{"formula": "P at the [1-100](11-21) STGB in hcp Ru (tilt axis [1-100], boundary plane (11-21))", "case": "one solute per 0.84 nm² of GB, occupying the Ru site that is most compressed", "xc": "r²SCAN", "remark": "this method missed its lab check", "E_seg relative to a substitutional site in bulk Ru (negative if bound) [eV]": -0.16}